{"formula": "In4GaPAs4", "sg": "R3m, rhombohedral", "case": "(0001) in-plane biaxial strain of +1.5%", "xc": "HSE06", "theoretical minimum direct energy gap [eV]": 0.457}
{"formula": "RbAcTe2", "sg": "P6_3/mmc, hexagonal", "xc": "DD-PBE0", "theoretical minimum direct energy gap [eV]": 3.356}
{"formula": "MgCd2HgTe4", "sg": "Amm2", "xc": "HSE06", "theoretical minimum direct energy gap [eV]": 1.215}
{"formula": "CaGa2Se2Te2", "sg": "C2", "xc": "PBEsol+D3(BJ)", "theoretical minimum direct energy gap [eV]": 1.931}